First-principles data

[harmonic transition-state theory on RPBE//rev-vdW-DF2] Ru(acac)2(CO)₂* -> Ru(acac)2(CO)* + CO* on Ru(0001), Al precoverage 13.2 per nm², 1.59 nm² cell, acac: acetylacetonate (remark: the barrier may be far too high, as the path may not begin at the reactant's lowest pose; the surface itself rearranges; the search may have missed a lower arrangement of the layer; may be too fast, as any rise to the separated fragments isn't counted): log10 of the reaction probability per collision from the gas (300 °C) = -21.1